DFT results

Task: estimate the VASP (PBEsol with hybrid band edges) result for GaAs with 21% GaP, doped with 10^20.2 cm⁻³ Ge and 10^18.8 cm⁻³ Te, grown at 1000 °C with anion share 0 and 10^−1 bar of hydrogen, annealed at 475 °C.
Answer: log₁₀ of the valence-band hole concentration in cm⁻³ 19.11, log10 of the solubility limit in cm⁻³ 20.32 and supersaturation Δμ -0.0301 eV